Computed values

* ZrNbS6 (space group Pm, #6): r2SCAN meta-GGA E_form -1.14 eV per atom
* Cd2SnS4 (space group I-42m, #121): r2SCAN meta-GGA E_form -0.64 eV per atom
* PtGa6Si2O9 (space group Fm-3m, #225): r2SCAN meta-GGA E_form -1.96 eV per atom
* Li7AuN2 (space group Cmmm, #65): r2SCAN meta-GGA E_form -0.45 eV per atom
* LiTlCdO3 (space group C2/m): r2SCAN meta-GGA E_form -1.24 eV per atom
* Ho2Sb3Te (space group P4mm, #99): r²SCAN+rVV10 E_form -0.99 eV per atom
* KLaO2 (space group R-3m, #166): HSE06 hybrid DFT E_form -2.69 eV per atom
* ScTh2TaO8 (space group P2, #3): r2SCAN meta-GGA E_form -3.80 eV per atom
* strontium copper oxychloride (Sr2CuO2Cl2) (space group I4/mmm, #139): r2SCAN meta-GGA E_form -2.38 eV per atom
* Ga2SnBr4 (space group C2/m, #12): r²SCAN+rVV10 E_form -0.62 eV per atom
* TiV4B4P3 (space group P-6m2, #187): r²SCAN+rVV10 E_form -0.94 eV per atom
* barium hexafluorotitanate (BaTiF6) (space group R-3m, #166): r2SCAN meta-GGA E_form -3.97 eV per atom